Computed values

crystal & system & theory & remark & result \\
\hline
adsorbate-free Pt(111) & one impact of a neutral 6.8 eV Xe atom, 30° off normal, 0 K slab, initial line of flight 1.76 and 1.02 Å from two outermost-layer Pt atoms & r²SCAN molecular dynamics & one trajectory, not a mean & greatest depth of the Xe (below the host's highest atom, negative above it) -1.72 Å; closest approach of the projectile to any Pt atom 2.23 Å; greatest recoil energy of any of the slab's Pt atoms 1.10 eV \\
decomposition of adsorbed Mo(CH$_3$C(CH$_2$)(CH$_3$)N) to an adsorbed Mo atom and adsorbed CH$_3$C(CH$_2$)(CH$_3$)N on the Si-terminated (110) surface of Mo$_5$Si$_3$ & - & r²SCAN+rVV10//rev-vdW-DF2 & the same calculation in rev-vdW-DF2 missed its lab check & activation barrier from the adsorbed reactant 0.96 eV \\
gas-phase reaction SeH(OSiMe3) → SeH + OSiMe3 & - & a collision-limit estimate on PBE0-D3(BJ) & not checked against measurements & log10 of an upper bound on the high-pressure rate constant in s⁻¹ (200 °C) -10.5; log10 of an upper bound on the high-pressure rate constant in s⁻¹ (300 °C) -5.6; log10 of an upper bound on the high-pressure rate constant in s⁻¹ (400 °C) -2.2 \\
baddeleyite-type HfO$_2$ & substitutional In impurity at the Hf site, charge +1, spin 1, about C1 symmetry, nucleus: In with 7 O at 2.08 to 2.50 Å, part of the defect, 2.21 Å from the atom with the most spin & r²SCAN on HSE06 geometries & a lower, rearranged state exists; the isotropic part lacks core polarization & isotropic ¹¹⁵In hyperfine coupling a -105 MHz; axial ¹¹⁵In hyperfine coupling b (A∥ = a + 2b) 1.51 MHz \\
gas-phase reaction LaCl3(py) → LaCl3 + pyridine & py: pyridine & PBE0-D3(BJ) & - & La-N distance to the leaving ligand in the reactant 2.583 Å; total Wiberg-Mayer bond order to the leaving ligand 0.40; relaxed force constant of the bond that breaks 78 N/m; Bader charge on the leaving ligand in the reactant 0.09 e; electronic dissociation energy to unrelaxed fragments 140 kJ/mol \\
the third transition state in the aqueous cleavage of the Si-O bond of Si(OH)3-OAs(OH)2 (a cluster model of arsenic-doped oxide) by water (helped by H3PO4) & 3 further explicit waters, etchant at 1 mol/L, associative path; at this point: Si-O breaks and 2 H transfers & ωB97M-V/SMD//B3LYP-D4 & - & Si-O Wiberg bond order (bond to the leaving group) 0.25; intrinsic atomic orbital charge on the central Si 1.90 e; intrinsic atomic orbital charge on the leaving O -0.79 e \\
perovskite cell of 8 SrTiO$_3$ units with co-substitution of 2 Sr by La and 2 Ti by Sc & single quasi-random supercell, zero stress & PBEsol & not checked against measurements & energy relative to 0.75 perovskite SrTiO3 + 0.25 perovskite LaScO3 52.1 meV per formula unit \\
α-AlF$_3$(01$\bar{1}$2) with a single AlF$_3$ ad-unit & ligand transfer F* + SiBr4 → Br* + SiFBr3, which hands Br to the added Al atom (originally bonded to 5 F), periodic surface cell, 1.92 nm² in area & ωB97M-V//r²SCAN+rVV10 & not checked against measurements & adsorption energy before reaction (negative if bound) -0.72 eV; reaction energy (from the separated reactants to the adsorbed products, before desorption) -0.49 eV; reaction energy (from the separated reactants to the separated products, in the surface's lowest form found) -0.22 eV \\